First-principles data

We ran HISS on a 2D sheet of NiS2 (nickel disulphide) (P21/c, no. 14) (4-layer stack) and found that its calculated energy gap is 2.39 eV. In the lab, bulk NiS2 (vaesite, Pa-3) shows a band gap of 0.3 eV (300 K, approximate value).

We ran PBEsol+DMFT on the (11-20) surface of BaVAsO6 (P312) (7.5 Å film) and found that its calculated energy gap is 2.48 eV.

We ran HISS on Sc2ZrPd(110) surface (P4/mmm, no. 123) (thickness t = 4.6 Å) and found that its calculated energy gap is 0.00 eV.

When a (10-10)-oriented slab of La6AlSb2 (~7 Å thick, indexed on the ordered crystal's axes, outermost La replaced by Lu) is calculated with GGA-PBEsol, the calculated energy gap is 0.00 eV.

We ran GGA-PBEsol on the (100) surface of LaCuAuGe2 (I-4m2) (4.3 Å film) and found that its calculated energy gap is 0.00 eV.

When Y4CTe2(001) surface (C2/m, no. 12) (thickness t = 14.6 Å) is calculated with HSE, the calculated energy gap is 0.00 eV.

When rock-salt AlAs (Fm-3m) is calculated with DFT-LDA, the calculated energy gap is 0.00 eV. Measurements on AlAs (zincblende) find a band gap of 2.23 eV (indirect, X valley).

When Pd2Co8Ni (C2/m, no. 12) is calculated with HSE (remark: doubtful: the cell isn't fully relaxed), the calculated energy gap is 0.00 eV.

When Zn2GaNO2 (Cmc21, no. 36) is calculated with r²SCAN, the calculated energy gap is 1.55 eV.

We ran GGA-PBEsol on HfNbInC (P-3m1, no. 164) and found that its calculated energy gap is 0.00 eV.

When Zr3CoBi (P21/m, no. 11) is calculated with HSEsol, the calculated energy gap is 0.00 eV.

We ran DFT-LDA on Nb2Rh3Zn (P4/mmm, no. 123) and found that its calculated energy gap is 0.00 eV.